DFT-r2SCAN predicts that AlLa₂O₆Ru (#148) has an E_f of -2.97 eV atom⁻¹. RS-DDH predicts that F₆GaNb (#225) has a theoretical bandgap of 7.00 eV. DFT (LDA) predicts that Hf₂S₃Se₃Ti (#1) (at 4.5 GPa) has a mean atomic volume of 19.4 Å³/atom. HISS+SOC gives Pb₂SeTe (#166) (+3% biaxial strain in the (0001) plane) an E_strain of 12.03 meV per atom and a mean in-plane stress (negative in compression) of 1.922 GPa. DFT-HSE06 predicts that AlAsNi (#216) has a mean atomic volume of 14.6 Å³/atom. DFT-PBEsol predicts that CHf₃N₃Zr (#25) has a Hill-averaged shear modulus GH of 178.8 GPa, a Hill-averaged Young's modulus of 439.8 GPa, a Poisson's ratio (Hill) of 0.229, a longitudinal sound speed in the polycrystalline material of 6.502 km/s, an isotropic aggregate VS of 3.853 km/s and a Debye temperature from elastic constants of 559.2 K. HSE12s gives NScTi (#187) (remark: without LO-TO splitting) a top zone-centre optical mode of 628 cm⁻¹. DD-r2SCANH gives BaO₃Sr₂ (#71) a theoretical bandgap of 4.87 eV. DFT (LDA) predicts that BiIn₂Sb (#115) has a formation energy referenced to the F4̄3m phases of InSb and InBi of 5.152 meV per atom and a maximum phonon frequency at Γ (simulation cell) of 173.0 cm⁻¹. PET-OMat-S (machine-learned potential) gives Mo3RhPt2 (P4/mmm) a Hill-averaged shear modulus GH of 135.7 GPa, a Hill-averaged Young's modulus of 347.2 GPa, a c11 of 498.7 GPa, a c12 of 86.85 GPa, a c13 of 194.3 GPa and a c33 of 406.4 GPa. rVV10 gives HI₂K (#15) an E_f of -0.94 eV atom⁻¹. WC predicts that O₂SSrZr (#99) has a theoretical minimum vertical band gap of 3.293 eV. DFT-r2SCAN predicts that FeSbY₃ (#221) has a mean atomic volume of 26.2 Å³/atom. r2SCAN+rVV10 gives AlSSi (#166) an E_f of -0.71 eV atom⁻¹. DFT-r2SCAN predicts that tin disulfide (SnS₂) (#58) has a mean atomic volume of 26.3 Å³/atom. DFT-HSE06 gives CdCsP (#187) a theoretical bandgap of 0.92 eV.